Computed values

The K_Sr defect in hexagonal Sr2H3NO6 [P-62m, No. 189] (1 in 4) was studied in PET-OMat-S (machine-learned potential), where its energy of substitution equals 4.6 eV. Within GGA-PBEsol, the K_Sr defect (10-fold site) in orthorhombic SrRuO3 [C222_1, No. 20] (1 in 8) is found to have an energy of substitution of 2.8 eV. The Zr_Ti defect in cubic TiWMn4 [F-43m, No. 216] (1 in 4) was studied in r2SCAN+rVV10, where its energy of substitution equals 0.6 eV. The Zn_Au defect in tetragonal Pd2AuIn [P4/mmm, No. 123] (1 in 8) was studied in DFT-LDA (remark: doubtful: it includes the strain energy of another functional's geometry), where its energy of substitution equals -0.3 eV. The Hf_Y defect (8-fold site) in hexagonal Y5Ge3 [P6_3/mcm, No. 193] (1 in 20) was studied in GGA-PBEsol, where its energy of substitution equals 0.6 eV. Within PET-OMAD-S (machine-learned potential), the Ti_Nb defect (site 2 of 2) in orthorhombic TaNb2WP4 [Pmm2, No. 25] (1 in 8) is found to have an energy of substitution of -0.4 eV. Within r²SCAN, the Cu_Ni defect in cubic MoPtNi4 [F-43m, No. 216] (1 in 16) is found to have an energy of substitution of 0.3 eV. The Ge_Bi defect (12-fold site) in monoclinic In5Sn2Bi5 [C2/m, No. 12] (1 in 15) was studied in PET-OMAD-S (machine-learned potential), where its energy of substitution equals 0.5 eV. Mo substituting for Si in SiN2 [Pa-3] (1 in 16) was studied in HSE, where its energy of substitution equals 5.2 eV. Hg substituting for In in Pd7In [Fm-3m] (1 in 4) was studied in r²SCAN, where its energy of substitution equals 1.4 eV. Within HSE, the N_O defect (site 3 of 4) in trigonal TiSi3O8 [P3, No. 143] (1 in 24) (remark: doubtful: it includes the strain energy of another functional's geometry) is found to have an energy of substitution of 5.5 eV. Within r²SCAN, the Pt_Mg defect in ringwoodite (Mg2SiO4) (1 in 16) is found to have an energy of substitution of 7.6 eV.